Simulation summary

Q: What does DFT (r2SCAN) give for wurtzite-derived orthorhombic zinc tin nitride in No. 33 (temperature: 600, carriers: holes, doping: 19)?
A: The ratio of the best axis's peak power factor with holes at 600 K by AMSET to the worst axis's at that doping is 1.2, the peak figure of merit with holes at 600 K for an assumed lattice is 0.60, the holes' deformation potential is 1.6 eV and the electronic permittivity, as AMSET was given it is 7.5.

Q: What does DFT (r2SCAN) give for α-cesium monoantimonide (temperature: 600, carriers: holes, doping: 19)?
A: The ratio of the best axis's peak power factor with holes at 600 K by AMSET to the worst axis's at that doping is 14.9, the peak figure of merit with holes at 600 K for an assumed lattice is 0.25, the holes' deformation potential is 0.9 eV, the electronic permittivity, as AMSET was given it is 6.8, the static permittivity, as AMSET was given it is 10.4 and the polar phonon's effective energy is 8 meV.